First-principles data

harmonic transition-state theory on rev-vdW-DF2 gives the reaction H2* → 2 H* on Al/Ni-terminated NiAl(110) precovered with 8.5 Cl per nm² (0.94 nm² cell) (remark: this method missed its lab check on clean surfaces' barriers) a base-10 logarithm of the forward reaction rate constant in s⁻¹ at 200 °C of 2.3, a base-10 logarithm of the forward reaction rate constant in s⁻¹ at 300 °C of 3.6, a base-10 logarithm of the forward reaction rate constant in s⁻¹ at 400 °C of 4.4, a log10 of the reverse rate constant in s⁻¹ at 300 °C, per site at unit coverages of 12.2 and a log10(sr) at 300 °C, with sr the reactive sticking coefficient without blocking by the layer of -8.0.
harmonic transition-state theory on rev-vdW-DF2 gives CCHCHCHC* → CHCHCHC* + C* on N-precovered Ru(0001) (3.9 N/nm²) (1.02 nm² cell) (remark: this method missed its lab check on clean surfaces' barriers; the layer rearranges into a higher form than its reference, and a lower one may exist; the search may have missed a lower arrangement of the layer) a base-10 logarithm of the forward reaction rate constant in s⁻¹ at 200 °C of -6.1, a base-10 logarithm of the forward reaction rate constant in s⁻¹ at 300 °C of -2.8, a base-10 logarithm of the forward reaction rate constant in s⁻¹ at 400 °C of -0.4 and a log10 of the reverse rate constant in s⁻¹ at 300 °C, per site at unit coverages of 6.2.